We ran r2SCAN on substitutional chromium on the yttrium site in YAG (YAG) and found that its Cr site-projected magnetic moment inside the PAW augmentation sphere, defect charge 0 is 2.70 Bohr magnetons and its Cr site-projected magnetic moment inside the PAW augmentation sphere, defect charge -1 is 3.43 Bohr magnetons.